Calculated properties

SiO2 (amorphous), one NH3 molecule, at the migration bottleneck of one glass model, inside a ring with 9 Si and 9 O members, centred 2.17 Å from the nearest atom before gas insertion, tightest contact 2.05 Å from guest H to host O
functional: transition-state theory on r2SCAN+rVV10
remark: not checked against measurements; a learned potential made the glass; may hold only below about 10^3 Pa; uncertain by an order of magnitude or more; a real film may be far more permeable
log10 of that cell's dilute-gas permeability in mol/(m s Pa) at 25 °C: -21.0

Cl/Si(100)-(2×1) with Cl-Si-Si-Cl dimers, etch step (*Si)2(*SiCl)Si• + NF3(g) → (*Si)2(*SiCl)SiF + NF2(g) (the dangling bond taking F from NF3), 1.18 nm² slab model
functional: r2SCAN+rVV10
change in the slab's outward dipole per simulation cell on going from the unreacted surface to the saddle point: 0.09 e Å
Hirshfeld charge of the reacting Si in the TS: 0.06 e
Hirshfeld charge of the reacting N in the TS: 0.21 e
Hirshfeld charge of the reacting F in the TS: -0.13 e
change in outward dipole moment per cell after the reaction step and removal of any gaseous product, relative to the surface before the step: -0.07 e Å

MgSiO3 (amorphous), reaction Si-O + NH3 → Si-NH2 + H-O of one molecule with one Si-O bond, one representative 1.61 Å bond forming angles of 82°, 99° and 113° at O, with 4 O ligands on the attacked Si and 1 Si and 3 Mg on the leaving O
functional: rev-vdW-DF2 on r2SCAN+rVV10 geometries
remark: barely checked against measurements; a learned potential made the glass; other bonds change too; probably about 0.2 eV too low, to judge by coupled cluster on molecules; the search is unsure in glasses with a metal; the attacked bond doesn't fully break
transition-state energy relative to the gas-phase molecule and pristine glass: 2.51 eV

rutile TiO2 with 3 Si for Ti in 8 formula units, one quasi-random cell, stress-free, space group P-1, the ideal rutile cell's axes a ≤ b, single domain at 0 K and fixed strain
functional: DFT (PBEsol)
remark: the same calculation in r2SCAN+rVV10 missed its lab check; functionals give different space groups; undoped rutile TiO2 comes out much too soft
effective dielectric constant along the b axis over a ±1 MV/cm field range: 46.0
b-axis polarisation at 1 MV/cm relative to zero field: 3.99 μC/cm²
stored energy density U under an electric field of 1 MV/cm along b: 1.97 J/cm³

(3-aminopropyl)triethoxysilane adsorbed on bare α-MoO3(010), not dissociated, surface concentration 0.77E14 cm-2
functional: r2SCAN+rVV10
remark: not checked against measurements
ΔE_ads (negative means binding): -0.90 eV

Si–C bond cleavage in the SiC or SiCO cluster model Si(OH)3-CH2SiH3 by OH⁻ in aqueous solution, 4 added explicit waters, c(etchant) = 1 mol/L, along the associative path
functional: r2SCAN-D4/SMD//B3LYP-D4
remark: this method missed its lab check
free energy of the pre-reaction complex with respect to the isolated reactants at 25 °C: -18.5 kJ/mol
Gibbs free energy of the first transition state (Si-O bond formation and H transfer) relative to the separated reactants at 25 °C: 47.2 kJ/mol
G(adduct intermediate) − G(separated reactants) at 25 °C: 27.1 kJ/mol
free energy of the second transition state (Si–C bond breaking and hydrogen transfer) relative to the isolated reactants at 25 °C: 88.5 kJ/mol
Gibbs free energy of the product complex relative to the separated reactants at 25 °C: -92.0 kJ/mol

4H-SiC (P63mc), Cu on Si's site, on the hexagonal site of Si, net spin 3 μB at charge 0 and 2 μB at charge -1
functional: HSE06 hybrid DFT
remark: such barriers missed their lab check, and real ones can be far lower
Marcus-theory energy barrier to electron capture, initial charge 0: 2.46 eV
classical hole capture barrier at charge -1 from the configuration coordinate diagram: 0.99 eV
nonradiative hole capture barrier in the Marcus approximation, charge state -1 before capture: 0.86 eV

gaseous In(NH2NH)(CH3)2
functional: ωB97X-D3(BJ)
dipole moment: 0.98 D